Calculated properties

formula; symmetry; system; method; remark; result
BIn4P5; R3m; same cell size and shape as Ga4BP5; DFT-HSE06; doubtful; calculated minimum direct band gap 0.527 eV
La3LuO6; P3m1; -; DFT-HSE06; -; calculated minimum direct band gap 5.507 eV
LiNSeSr2; P4/mmm; -; DFT-HSE06; -; "calculated minimum direct band gap 1.256 eV; median energy of optical excitations 5.807 eV"
Al5As8Ga3; P3m1; -; DFT-HSE06; -; calculated minimum direct band gap 1.712 eV